Computed values

| crystal | case | theory | remark | highest occupied state of the slab's upper half relative to the vacuum level [eV] | vacuum-referenced CBM projected on the upper half of the slab [eV] |
|---|---|---|---|---|---|
| initially bare Ge(100), with buckled dimers (p(2×2)), after adsorbing 12.5 S per nm² | 1.28 nm² cell | HSE06//r2SCAN+rVV10 | a rebuilt layer, which a real surface needn't reach; r2SCAN+rVV10 missed its lab check on level shifts | -6.16 | -4.58 |
| fluorinated rutile GeO2(110) (5.6 terminal F/nm², 5.6 bridging F/nm²) after replacement of 0.9 O/nm² with 2 F each | 1.07 nm² cell | HSE06//r2SCAN+rVV10 | a rebuilt layer, which a real surface needn't reach; sensitive to the slab's thickness | -10.39 | -6.45 |